Calculated properties

r²SCAN+rVV10 on rescaled r²SCAN geometries gives the bound O–vacancy pair, with the vacancy on the N site, in cubic ZrN (Fm-3m, #225) (vacancy creation plus O insertion beside 6 Zr, H2O dissociating to supply O and give off H2, removed N at the pure element's chemical potential) (remark: not checked against measurements) an energy of solution ΔE_sol (ZPE not included) of 1.10 eV and an energy of solution corrected for zero-point vibrations using r2SCAN frequencies of 0.86 eV. r2SCAN meta-GGA predicts that wurtzite AlN with B on 4.17% of the cation sites and Gd on 4.17% of the cation sites (stress-free, one quasi-random Al44B2Gd2N48 cell, uniform polarization reversal through the layered hexagonal structure) (remark: not checked against measurements) has a barrier height for polarization switching of 281.9 meV per formula unit and a ΔE between final and initial polarization states, E_final − E_initial, with dopants kept on their original sites of -7.9 meV per formula unit. r2SCAN meta-GGA predicts that an Ni atom dissolved interstitially in amorphous TiO2 (defect charge +3, EF at mid-gap, mean over cells (lowest-energy site in each)) (remark: not checked against measurements; a learned potential made the glass) has a solution energy referenced to bulk Ni of -0.99 eV and an E_sol (ref. free Ni atom) of -5.58 eV. ωB97X-D3(BJ) predicts that the gas-phase protolysis Ru(CH3)Cp(CO)2 + HCOOH → Ru(HCOO)Cp(CO)2 + CH4 has a TS entropy at 298 K and 1 bar relative to separated reactants (singlet pathway, step 1 of 2) of -163.7 J/(mol K) and a zero-point vibrational energy (ZPVE) of the transition state relative to the separated reactants for singlet step 1 of 2 of -10.7 kJ/mol. r2SCAN meta-GGA predicts that an O atom (bonded to 1 In and 2 Ga; 2.48 Å from the defect) at an O vacancy with two H 3.5 and 4.1 Å away (charge 0; as two H on metals; the missing O was bonded to 1 In and 2 Ga; the metals nearest to the vacant site are Ga at 2.0 Å, In at 2.0 Å, Ga at 2.3 Å, In at 3.0 Å and In at 3.5 Å) in amorphous In-Ga oxide (In:Ga = 1:2) (remark: such values missed their lab check; a learned potential made the glass) has a ¹⁷O quadrupole coupling C_Q (eQV_zz/h) of 5.17 MHz and an asymmetry ηQ of the quadrupole coupling tensor of 0.57. binary-encounter-Bethe (BEB) theory on G0W0 levels//ωB97X-D3(BJ) gives gaseous GeCl3(OPh) (name: trichloro(phenoxy)germane) (remark: not checked against measurements) a 70 eV total electron ionisation (EI) cross-section of 27.7 Å², a 100 eV total electron ionisation (EI) cross-section of 26.8 Å², a 200 eV total electron ionisation (EI) cross-section of 21.1 Å², a 500 eV total electron ionisation (EI) cross-section of 12.3 Å² and a 1000 eV total electron ionisation (EI) cross-section of 7.40 Å². r2SCAN meta-GGA predicts that an O atom (bonded to 2 In, 1 Ga and 1 Zn; 2.89 Å from the defect) at an O vacancy (charge +2; the missing O was bonded to 3 In and 1 Zn; nearest metals In at 2.3 Å, In at 2.3 Å, Zn at 2.5 Å, In at 2.5 Å and Ga at 3.4 Å) in amorphous In-Ga-Zn oxide (In:Ga:Zn = 3:2:1) (remark: such values missed their lab check; a learned potential made the glass; includes a lasting rearrangement of the glass) has a ¹⁷O quadrupole coupling C_Q (eQV_zz/h) of 2.97 MHz and an asymmetry ηQ of the quadrupole coupling tensor of 0.79. PBEsol on r²SCAN geometries predicts that one impact of a neutral 15 eV Ar atom on reconstructed F-terminated amorphous Al2O3 (normal incidence, aimed 0.1 Å from the highest Al atom, on a line passing 0.84 Å from an F 1.3 Å above the top and 0.10 Å from an Al at the top, slab at 0 K, at the moment of greatest force on the projectile) (remark: not checked against measurements; one trajectory, not a mean; a learned potential made the glass) has a potential energy referenced to the undisturbed surface and a distant projectile of 3.94 eV. HSE06-D3(BJ)//r²SCAN+rVV10 predicts that the reaction H* + H* → H2(g) (recombinative desorption) at neighbouring atoms of two dimers in one row (Ge-H and Si-H) on H-covered Ge(001)-2×1 (2.56 nm² cell) (remark: r2SCAN+rVV10 missed its lab check on barriers) has an activation energy of 2.01 eV, a reverse reaction barrier relative to the adsorbed product state of 0.07 eV and a max(Ej − Ei) over all states i and later states j of the reaction path, including the desorbed state of 2.02 eV. transition-state theory on rev-vdW-DF2//r²SCAN+rVV10 predicts that the reaction C3H7* → H* + C3H6(g) (β-hydride elimination; the group's β H atom goes to the Si atom that bore the alkyl) at the two atoms of one dimer (Si-C3H7 and Si-H) on otherwise saturated H/Si(001)-(2×1) surface (calculated in a cell of 2.36 square nanometers) (remark: not checked against measurements) has a decimal log of the per-second rate constant for surmounting the reaction barrier at 400 °C of -7.9, a decimal log of the per-second rate constant for surmounting the reaction barrier at 600 °C of -2.9, a decimal log of the per-second rate constant for surmounting the reaction barrier at 800 °C of 0.2 and a decimal log of the per-second rate constant for surmounting the reaction barrier at 1000 °C of 2.4. r2SCAN meta-GGA gives an Hf atom dissolved interstitially in amorphous W39Si23N38 (initial guess: largest voids, structure relaxed, mean across sites) (remark: this method missed its lab check; a learned potential made the glass; the glass settled further at some sites; other atoms move most in some hops; some hops don't start from their lowest state; single hops understate the barrier to diffusion) a minimum single-hop barrier of 2.00 eV. DD-PBE0 on HSE06 geometries gives a copper dopant on a lanthanum site in A-La2O3 (charge -1, spin 1/2, about Cs symmetry, nucleus: O with 1 Cu at 2.12 Å and 5 La at 2.63 to 2.94 Å, 2.12 Å from the atom with the most spin) a ¹⁷O isotropic hyperfine coupling constant of -37.3 MHz, an anisotropic ¹⁷O hyperfine coupling constant b (A∥ = a + 2b) of -17.6 MHz, a CQ(¹⁷O) of -3.58 MHz and an integrated spin magnetization in the atom's Voronoi volume of 0.105 electrons. ωB97M-V/C-PCM//B3LYP-D4 predicts that the cleavage of the Si–O bond by aqueous OH⁻ in the Si(OH)3-OSiH3 cluster model of SiO2 (6 additional explicit water molecules, 1 M etchant, associative mechanism) (remark: this method missed its lab check; the change with temperature is unreliable) has a lg(k/s⁻¹) per bond from Eyring theory at 80 °C and c(etchant) = 1 mol/L of 4.4. LC-ωPBE-D3(BJ)/SMD//B3LYP-D4 predicts that the wet-etch reaction in which liquid water breaks the Si-Si bond of silicon modeled as a Si(SiH3)(OH)2-SiH3 cluster (microsolvated by 2 additional waters, in pure water, direct adduct-free channel) (remark: this method missed its lab check) has a G_rel of the reactant complex (RC) at 25 °C, with the infinitely separated reactants set to zero of 11.6 kJ/mol, a free energy of activation for step 1 (Si-Si bond rupture with Si-O bond formation) relative to the separate reactants at 25 °C of 111.3 kJ/mol, a Gibbs free energy of the intermediate (bond cleaved, new group on the central atom) relative to the separated reactants at 25 °C of 100.8 kJ/mol, a G_rel of the 2nd TS (H transfer, 25 °C, reference: reactants at infinite separation) of 102.2 kJ/mol and a ΔG of the product complex vs. separated reactants (25 °C) of -84.0 kJ/mol. HSE06 ΔSCF predicts that a Si atom (bonded to 1 B at 2.08 Å and 3 Si at 2.38 to 2.46 Å; bonded to the added B; 1.6 Å into the Si from the Si/SiO2 interface at the channel's lower face) at a Si dangling bond (backed by two Si and one O) with B in place of the Si (charge 0; 1.0 Å into the Si from the Si/SiO2 interface at the channel's lower face) in a stack of Si(001)-supported HfO2/SiO2 containing La dopants (remark: atoms' shifts narrowly missed their lab check; one small model of the interface; the frozen core made Si's shifts 12% too large in test molecules) has a Si 2p core-level shift relative to the mean binding energy inside defect-free Si of 0.03 eV. DD-RSH-CAM predicts that a lithium dopant on an aluminum site in cubic InAl3As4 (P-43m, #215) (atomically ordered alloy) (remark: may be too deep; not converged with the cell's size) has a transition level ε(-1/0) measured from the VBM of 0.44 eV, a transition level ε(-1/0) measured down from the CBM of 1.81 eV, a transition level ε(-2/-1) measured from the VBM of 0.68 eV and a transition level ε(-2/-1) measured down from the CBM of 1.57 eV. r²SCAN+rVV10 predicts that monoclinic (P21/c) ZrO2 with Gd on 12.5% of the cation sites and compensating vacancies on 3.12% of the O sites (clamped to the polar phase's (001) plane at +2% biaxial strain, in its own lowest orientation, one quasi-random Zr28Gd4O62 cell) has a volume per cation of 36.05 Å^3 and a σin-plane, mean (+ tensile, − compressive) of 0.7 GPa. PW6B95-D3(BJ)//ωB97X-D3(BJ) gives the gas-phase ligand exchange Hf(N(CH3)2)3Cp + SiH2Cl2 → Hf(N(CH3)2)2CpCl + SiH2ClN(CH3)2 (remark: not checked against measurements) an activation enthalpy ΔH‡ at 298 K for the singlet pathway from isolated reactants of -15.9 kJ/mol. HSE06 hybrid DFT gives a molybdenum dopant on a silicon site in orthorhombic Si2CN4 (Aea2, #41) (remark: a charge may not be stable; the carriers may be the host's own) a lower limit of the stable charge states of -3 e. r²SCAN+rVV10 gives wurtzite GaN co-doped with Sr (12.5% of cation sites) and Zr (12.5% of cation sites) (stress-free, one Ga36Sr6Zr6N48 SQS, most favourable unconstrained ferroelectric reversal path identified in a cell of 48 f.u.) a transition-state cell volume normalised by the number of cation sites of 25.93 Å^3, a c/a ratio in the transition-state geometry of 1.593 and a theoretical electronic band gap (at the transition state) of 1.34 eV. r2SCAN meta-GGA predicts that a free-standing (111) slab, 1.77 nm thick, of cubic CoSi (P213, #198) (28 atomic layers thick, different top and bottom surfaces, Co outermost on top and cut 0.71 Å above the next Si layer, current flow along [10-1] at 300 K, from projections on atom-centered spheres) (remark: magnetic here, unlike the bulk, perhaps spuriously; functionals differ widely on its moments) has a fraction of the ballistic conductance carried by layer 25 from the top (Co) of 3.3 %, a fraction of the ballistic conductance carried by layer 26 from the top (Si) of 1.7 %, a fraction of the ballistic conductance carried by layer 27 from the top (Co) of 18.1 % and a fraction of the ballistic conductance carried by layer 28 from the top (Si) of 2.1 %. HSE06 hybrid DFT predicts that an aluminum dopant on a gallium site adjacent to a lithium dopant on a gallium site in wurtzite GaN (P63mc, #186) (charge -1, spin 1/2, about C1 symmetry, nucleus: N with 4 Ga at 1.95 to 1.96 Å, 2.99 Å from the atom with the most spin, the higher in isotropic coupling's size of 2 such) has an a_iso(¹⁴N) of 4.24 MHz, a ¹⁴N dipolar HFCC A_dip (A∥ = A_iso + 2A_dip) of 2.43 MHz, a ¹⁴N quadrupole coupling constant e²qQ/h of 0.19 MHz, an asymmetry of the EFG tensor of 0.39, an integrated spin magnetization in the atom's Voronoi volume of 0.042 electrons and a s-projected spin magnetization within the atom's PAW sphere of 0.002 electrons. r²SCAN with HSE06 band edges gives argon in an interstitial position in cubic BN (F-43m, #216) (remark: the carriers may be the host's own; a lower state may be missing; a further charge may be stable) a highest stable charge state of 2 e and a lower limit of the stable charge states of -2 e. DFT (PBEsol) predicts that the band of the O-H stretch of weakly hydrogen-bonded OH bonded to Hf (one mode per cell) at the reacting site after the step O-H* + RuCp2 → O-Ru(C5H5)* + CpH on hydroxylated monoclinic HfO2(-111), with 2.3 terminal OH and 2.3 bridging OH per nm² (1.3 nm² cell) (remark: the product may have lower forms) has an avg. bond length (stretching bonds) of 0.977 Å. r2SCAN meta-GGA predicts that a pair of boron and oxygen interstitials in hexagonal Ru (P63/mmc, #194) (supercell size: 96 sites) (remark: not checked against measurements; may not be converged with the cell's size; only an order of magnitude, with no vibrational entropy) has a log₁₀ Keq for the pairing reaction X + Y ⇌ XY at 100 °C (dilute limit, concentrations normalized per host atom) of 1.7 and a log₁₀ Keq for the pairing reaction X + Y ⇌ XY at 400 °C (dilute limit, concentrations normalized per host atom) of 1.4. binary-encounter-Bethe (BEB) theory on G0W0 levels//ωB97X-D3(BJ) predicts that gaseous PF3 (name: phosphorus trifluoride) (remark: not checked against measurements) has a Maxwellian electron-impact ionization rate coefficient at Te = 2 eV of 2.8e-17 m³/s, a Maxwellian electron-impact ionization rate coefficient at Te = 3 eV of 3.5e-16 m³/s, a Maxwellian electron-impact ionization rate coefficient at Te = 5 eV of 3.5e-15 m³/s and a Maxwellian electron-impact ionization rate coefficient at Te = 10 eV of 2.6e-14 m³/s. ωB97X-D3(BJ) predicts that gaseous TiCl3(hfac) (name: trichloro(hexafluoroacetylacetonato)titanium) has a shortest center-to-ligand Ti-Cl distance of 2.173 Å, a longest Ti–Cl distance from the central atom to a ligand of 2.186 Å, a shortest center-to-ligand Ti-O distance of 1.931 Å, a longest Ti–O distance from the central atom to a ligand of 2.105 Å, a smallest angle between two Ti–Cl bonds at the same Ti atom of 99 degrees and a maximum Cl-Ti-Cl angle of 115 degrees. r²SCAN+rVV10 gives Ga-doped antipolar orthorhombic Pbca ZrO2 with 12.5% Ga on the cation sites and 3.12% charge-compensating O vacancies on the O sites (in-plane lattice fixed to the polar phase's (001) plane at +2% biaxial strain, most stable orientation of this phase, one Zr28Ga4O62 special quasirandom structure) an effective number of nearest neighbors of Ga of 5.4, an average bond length of Ga of 2.023 Å, an effective number of nearest neighbors of Zr of 6.5, an average bond length of Zr of 2.152 Å, an effective number of nearest neighbors of O of 3.3 and an average bond length of O of 2.134 Å. PBEsol ΔSCF on r²SCAN+rVV10 geometries gives an O atom (in HO2; bonded to H and O; donating an H bond to O) of reacted O2 (turned into HO2 (with H from the slab, on C)) on α-cristobalite SiO2(101) with 4.9 OCH3 per nm² (coverage 0.61 per nm²) (remark: its lab check passed, but had no case like this; other products may be lower; less sure, as electrons probably drifted into a level that the hole pulls down) an O 1s BE (vs. E_vac of the adsorbate-free surface, one-point calibration to experiment) of 538.16 eV and an O 1s chemical shift referenced to the substrate's own O 1s line of 1.30 eV. PBEsol ΔSCF on r²SCAN+rVV10 geometries gives an F atom (bonded to Ti of the surface) of reacted NF3 (split into F2HN (with H from the slab, with no bond to the surface) and F (on Ti)) on TiN(111) with NH adsorbed at 100% of the lattice positions that the next N atoms would occupy (adsorbed at a surface density of 1.08 × 10¹⁴ per cm²) (remark: not checked against measurements; an idealized termination; other products may be lower) a F 1s binding energy shift relative to F bonded to N in gas-phase NF3 (work function of the adsorbate-free surface added) of -7.28 eV. BEEF-vdW on rev-vdW-DF2 geometries gives an ordered monolayer of the phosphonic acid C10H6F17O3P (R-PO(OH)2 → RPO3* + H2, R = 1H,1H,2H,2H-perfluorodecyl) on clean Ta(110) (Γ = 3.72 molecules nm⁻², 2/cell) (remark: not checked against measurements) a reaction energy per molecule relative to the uncoated surface and gas-phase molecules (negative = favorable) of -4.45 eV and a work function of the bare surface of 5.01 eV. HSE06 on r²SCAN geometries gives an isolated Rh atom dissolved in a-SiOC (9% C, no H) (mean of per-cell minimum-energy sites) (remark: not checked against measurements; the glass is a bond-switching model) a transition level ε(+1/+2) measured from the VBM of 0.86 eV, a transition level ε(0/+1) measured from the VBM of 2.71 eV and a transition level ε(-1/0) measured from the VBM of 3.61 eV.